DFT results

| formula | space group | theory | bulk modulus B0 [GPa] |
|---|---|---|---|
| Fe₂PdPt₅ | Fmmm | EAM (force field) | 264 |
| Au₅CuSn₆ | P-3m1 | PET-OMAD-S (machine-learned potential) | 85 |
| cubic SrSnO₃ | - | DFT-PBE | 143 |
| L12 FeNi₃ | Pm-3m | EAM (force field) | 159 |